We ran r²SCAN + transition-state theory on interstitial hydrogen in amorphous indium zinc oxide (In:Zn = 2:1) (168-atom supercell, sample 3) (remark: a learned potential made the glass; the activation energy is too high, to judge by measurements) and found that its activation energy of the defect's diffusivity (charge +1, 100 to 400 °C) is 1.54 eV and its log10 of the diffusivity's Arrhenius prefactor in cm²/s (charge +1, 100 to 400 °C) is -2.0.
We ran r²SCAN+rVV10 on the reaction HfCl4 → HfCl3* + Cl* (dissociative adsorption) on bare β-Si3N4(0001) (1.50 nm² cell) (remark: not checked against measurements) and found that its reaction energy (from the separated reactants to the product, at the best site found) is -6.21 eV.